Computed values

| crystal | symmetry | system | functional | remark | result |
|---|---|---|---|---|---|
| monoclinic HfO2 | P21/c | Zr on Hf's site next to interstitial Cu, charge +3, atom: Zr with 7 O at 2.04 to 2.32 Å, part of the defect | PBEsol ΔSCF on r²SCAN geometries | such values missed their lab check, which had only other elements | core-level Zr 3d binding-energy shift (relative to Zr on Hf's site at charge 0) 0.69 eV |
| amorphous SiO₂ with an orthorhombic Hf₀.₅Zr₀.₅O₂(100) overlayer | - | Zr atom (bonded to 6 O at 2.03 to 2.29 Å and 1 H at 2.15 Å; bonded to the added H; 1.1 Å into the orthorhombic Hf0.5Zr0.5O2 from the interface) at interstitial H (charge -1; 0.4 Å into the amorphous SiO2 from the interface) in a stack | PBEsol ΔSCF on HSE06 geometries | atoms' shifts narrowly missed their lab check; one small model of the interface; the alloy is an ordered stand-in | core-level Zr 3d binding-energy shift (relative to the mean line inside the orthorhombic Hf0.5Zr0.5O2 without the defect) -0.23 eV; final-state (screening) part of the Zr 3d shift (relative to the mean line inside the orthorhombic Hf0.5Zr0.5O2 without the defect) 0.09 eV |